| formula | system | functional | remark | result |
|---|---|---|---|---|
| cation–anion co-doped tetragonal Hf0.5Zr0.5O2 (P42/nmc) with Al on 12.5% of cation sites and F on 6.25% of anion sites | zero external stress, random alloy modelled by one Hf14Zr14Al4O60F4 SQS | r²SCAN | the same calculation in r2SCAN+rVV10 missed its lab check; the tetragonal cell is distorted, and is tetragonal only on average | mean static permittivity (at fixed strain) 33.1; lowest principal static permittivity (at fixed strain) 18.1; middle principal static permittivity (at fixed strain) 32.1; highest principal static permittivity (at fixed strain) 49.2 |
| La-doped, O-deficient tetragonal ZrO2 (P42/nmc) with La on 12.5% of cation sites and compensating vacancies on 3.12% of O sites | on a (001) polar-phase template at +2% epitaxial strain, in its own energetically favored orientation, one Zr28La4O62 quasirandom configuration | r²SCAN | the same calculation in r2SCAN+rVV10 missed its lab check; the tetragonal cell is distorted, and is tetragonal only on average | mean static permittivity (at fixed strain) 32.6; static permittivity normal to the film (at fixed strain, with its fourfold axis in the film's plane) 37.9; lowest principal static permittivity (at fixed strain) 23.6; middle principal static permittivity (at fixed strain) 33.6; highest principal static permittivity (at fixed strain) 40.4 |
| Lu/Nb co-doped tetragonal HfO2 (P42/nmc) with 6.25% Lu and 6.25% Nb on the cation sites | zero external stress, random alloy modelled by one Hf28Lu2Nb2O64 SQS | r²SCAN | the same calculation in r2SCAN+rVV10 missed its lab check; the tetragonal cell is distorted, and is tetragonal only on average; the cell is held, and may deform if free; functionals disagree widely | mean static permittivity (at fixed strain) 67.5; lowest principal static permittivity (at fixed strain) 21.3; middle principal static permittivity (at fixed strain) 52.6; highest principal static permittivity (at fixed strain) 128.7 |
| Sn-substituted Hf0.5Zr0.5O2 with the tetragonal P42/nmc structure and an Sn cation fraction of 6.25% | zero external stress, random alloy modelled by one Hf15Zr15Sn2O64 SQS | HSE06 | the same calculation in r2SCAN+rVV10 missed its lab check; the tetragonal cell is distorted, and is tetragonal only on average; functionals disagree widely | mean static permittivity (at fixed strain) 33.9; lowest principal static permittivity (at fixed strain) 18.3; middle principal static permittivity (at fixed strain) 38.1; highest principal static permittivity (at fixed strain) 45.3 |
| Sr/Mo co-doped tetragonal ZrO2 (P42/nmc) with 3.12% Sr and 3.12% Mo on the cation sites | zero external stress, random alloy modelled by one Zr30SrMoO64 SQS | r2SCAN+rVV10 | this method missed its lab check | mean static permittivity (at fixed strain) 40.9; lowest principal static permittivity (at fixed strain) 20.6; middle principal static permittivity (at fixed strain) 47.7; highest principal static permittivity (at fixed strain) 54.5 |
| tetragonal (P42/nmc) HfO2 | clamped to the polar phase's (111) plane at 0% biaxial strain, in its own lowest orientation | PBEsol | the same calculation in r2SCAN+rVV10 missed its lab check; functionals disagree widely | mean static permittivity (at fixed strain) 87.6; static permittivity normal to the film (at fixed strain, with its fourfold axis at about 55° to the film's normal) 103.1; lowest principal static permittivity (at fixed strain) 17.9; middle principal static permittivity (at fixed strain) 96.1; highest principal static permittivity (at fixed strain) 148.7 |
| monoclinic (P21/c) Hf0.5Zr0.5O2 with uncompensated vacancies on 3.12% of the O sites | clamped to the polar phase's (001) plane at 0% biaxial strain, in its own lowest orientation, one quasi-random Hf16Zr16O62 cell | r²SCAN | not checked against measurements | mean static permittivity (at fixed strain) 19.2; static permittivity normal to the film (at fixed strain, with its long axis along the film's normal and its twofold axis in the film's plane) 16.0; mean optical permittivity 5.14; lowest principal static permittivity (at fixed strain) 15.7; middle principal static permittivity (at fixed strain) 20.3; highest principal static permittivity (at fixed strain) 21.4 |
| HfO2:Ni (3.12 cat%) in the monoclinic P21/c phase with compensating V_O on 1.56% of sites | zero external stress, random alloy modelled by one Hf31NiO63 SQS | HSE06 | - | mean static permittivity (at fixed strain) 17.1; lowest principal static permittivity (at fixed strain) 14.2; middle principal static permittivity (at fixed strain) 18.4; highest principal static permittivity (at fixed strain) 18.7 |